DFT results

We ran r2SCAN on rhombohedral Pt2RhLa [R-3m] and found that its absorption cross section per particle volume (C_abs/V) for a small sphere immersed in water, 400 to 700 nm is 13 μm²/μm³ and its absorption cross section per particle volume (C_abs/V) for a small sphere immersed in water, 700 to 1350 nm is 3.6 μm²/μm³. We ran r2SCAN on orthorhombic NiLaSi3 [Cmmm] and found that its absorption cross section per particle volume (C_abs/V) for a small sphere immersed in water, 400 to 700 nm is 14 μm²/μm³ and its absorption cross section per particle volume (C_abs/V) for a small sphere immersed in water, 700 to 1350 nm is 4.8 μm²/μm³. When tetragonal Cu3MgLa2Ge4 [P-4m2] is calculated with r2SCAN, the absorption cross section per particle volume (C_abs/V) for a small sphere immersed in water, 400 to 700 nm is 14 μm²/μm³ and the absorption cross section per particle volume (C_abs/V) for a small sphere immersed in water, 700 to 1350 nm is 6.8 μm²/μm³. We ran r2SCAN on monoclinic Ni3Y3Ge [C2/m] and found that its absorption cross section per particle volume (C_abs/V) for a small sphere immersed in water, 400 to 700 nm is 20 μm²/μm³ and its absorption cross section per particle volume (C_abs/V) for a small sphere immersed in water, 700 to 1350 nm is 5.2 μm²/μm³. When monoclinic SnGa3Pt2Sc2 [Cm] is calculated with r2SCAN, the absorption cross section per particle volume (C_abs/V) for a small sphere immersed in water, 400 to 700 nm is 13 μm²/μm³ and the absorption cross section per particle volume (C_abs/V) for a small sphere immersed in water, 700 to 1350 nm is 4.5 μm²/μm³. We ran r2SCAN on trigonal Ti3AgS6 [P-31c] and found that its absorption cross section per particle volume (C_abs/V) for a small sphere immersed in water, 400 to 700 nm is 15 μm²/μm³ and its absorption cross section per particle volume (C_abs/V) for a small sphere immersed in water, 700 to 1350 nm is 5.1 μm²/μm³. We ran r2SCAN on tetragonal Rh2CaGeSi [P4/nmm] and found that its absorption cross section per particle volume (C_abs/V) for a small sphere immersed in water, 400 to 700 nm is 24 μm²/μm³ and its absorption cross section per particle volume (C_abs/V) for a small sphere immersed in water, 700 to 1350 nm is 5.0 μm²/μm³. When tetragonal Al2Pd9Ti [P4/mmm] is calculated with r2SCAN, the absorption cross section per particle volume (C_abs/V) for a small sphere immersed in water, 400 to 700 nm is 11 μm²/μm³ and the absorption cross section per particle volume (C_abs/V) for a small sphere immersed in water, 700 to 1350 nm is 3.3 μm²/μm³. We ran r2SCAN on tetragonal Ga2ZnTi3 [P4/mmm] and found that its absorption cross section per particle volume (C_abs/V) for a small sphere immersed in water, 400 to 700 nm is 15 μm²/μm³ and its absorption cross section per particle volume (C_abs/V) for a small sphere immersed in water, 700 to 1350 nm is 5.9 μm²/μm³. When orthorhombic AuSc6C4 [Cmcm] is calculated with r2SCAN, the absorption cross section per particle volume (C_abs/V) for a small sphere immersed in water, 400 to 700 nm is 19 μm²/μm³ and the absorption cross section per particle volume (C_abs/V) for a small sphere immersed in water, 700 to 1350 nm is 5.7 μm²/μm³. When hexagonal GaMg14Si [P-6m2] is calculated with r2SCAN, the absorption cross section per particle volume (C_abs/V) for a small sphere immersed in water, 400 to 700 nm is 5.7 μm²/μm³ and the absorption cross section per particle volume (C_abs/V) for a small sphere immersed in water, 700 to 1350 nm is 1.6 μm²/μm³. We ran r2SCAN on tetragonal In2Ag2ScYLi2 [P-4m2] and found that its absorption cross section per particle volume (C_abs/V) for a small sphere immersed in water, 400 to 700 nm is 12 μm²/μm³ and its absorption cross section per particle volume (C_abs/V) for a small sphere immersed in water, 700 to 1350 nm is 4.2 μm²/μm³. We ran r2SCAN+rVV10 on orthorhombic Ba2NaO [Cmme] and found that its absorption cross section per particle volume (C_abs/V) for a small sphere immersed in water, 400 to 700 nm is 51 μm²/μm³ and its absorption cross section per particle volume (C_abs/V) for a small sphere immersed in water, 700 to 1350 nm is 22 μm²/μm³. We ran r2SCAN+rVV10 on InMo3Se3 [P63/m] and found that its absorption cross section per particle volume (C_abs/V) for a small sphere immersed in water, 400 to 700 nm is 6.4 μm²/μm³ and its absorption cross section per particle volume (C_abs/V) for a small sphere immersed in water, 700 to 1350 nm is 0.88 μm²/μm³. We ran r2SCAN on YB12 [Fm-3m] and found that its absorption cross section per particle volume (C_abs/V) for a small sphere immersed in water, 400 to 700 nm is 11 μm²/μm³ and its absorption cross section per particle volume (C_abs/V) for a small sphere immersed in water, 700 to 1350 nm is 17 μm²/μm³. When tetragonal CuPt6W [P4/mmm] is calculated with r2SCAN, the absorption cross section per particle volume (C_abs/V) for a small sphere immersed in water, 400 to 700 nm is 8.4 μm²/μm³ and the absorption cross section per particle volume (C_abs/V) for a small sphere immersed in water, 700 to 1350 nm is 2.5 μm²/μm³. When Zr6C3O2 [C2/m] is calculated with r2SCAN, the absorption cross section per particle volume (C_abs/V) for a small sphere immersed in water, 400 to 700 nm is 23 μm²/μm³ and the absorption cross section per particle volume (C_abs/V) for a small sphere immersed in water, 700 to 1350 nm is 5.3 μm²/μm³. When tetragonal SnGa3Cu4Sr2 [P-4m2] is calculated with r2SCAN, the absorption cross section per particle volume (C_abs/V) for a small sphere immersed in water, 400 to 700 nm is 28 μm²/μm³ and the absorption cross section per particle volume (C_abs/V) for a small sphere immersed in water, 700 to 1350 nm is 4.2 μm²/μm³. When rhombohedral Sc8P3OS4 [R-3m] is calculated with r2SCAN, the absorption cross section per particle volume (C_abs/V) for a small sphere immersed in water, 400 to 700 nm is 18 μm²/μm³ and the absorption cross section per particle volume (C_abs/V) for a small sphere immersed in water, 700 to 1350 nm is 20 μm²/μm³. We ran r2SCAN on rhombohedral Y8C3OS3 [R-3m] and found that its absorption cross section per particle volume (C_abs/V) for a small sphere immersed in water, 400 to 700 nm is 17 μm²/μm³ and its absorption cross section per particle volume (C_abs/V) for a small sphere immersed in water, 700 to 1350 nm is 13 μm²/μm³. When cubic IrRuFeGe [F-43m] is calculated with r2SCAN, the absorption cross section per particle volume (C_abs/V) for a small sphere immersed in water, 400 to 700 nm is 8.8 μm²/μm³ and the absorption cross section per particle volume (C_abs/V) for a small sphere immersed in water, 700 to 1350 nm is 3.5 μm²/μm³. When rhombohedral InRh4Ti3 [R-3m] is calculated with r2SCAN, the absorption cross section per particle volume (C_abs/V) for a small sphere immersed in water, 400 to 700 nm is 8.8 μm²/μm³ and the absorption cross section per particle volume (C_abs/V) for a small sphere immersed in water, 700 to 1350 nm is 5.3 μm²/μm³. We ran r2SCAN on monoclinic Sn4Ba3Ge2 [C2/m] and found that its absorption cross section per particle volume (C_abs/V) for a small sphere immersed in water, 400 to 700 nm is 11 μm²/μm³ and its absorption cross section per particle volume (C_abs/V) for a small sphere immersed in water, 700 to 1350 nm is 3.0 μm²/μm³. When orthorhombic Sc7SiS5 [Cmcm] is calculated with r2SCAN, the absorption cross section per particle volume (C_abs/V) for a small sphere immersed in water, 400 to 700 nm is 32 μm²/μm³ and the absorption cross section per particle volume (C_abs/V) for a small sphere immersed in water, 700 to 1350 nm is 8.5 μm²/μm³.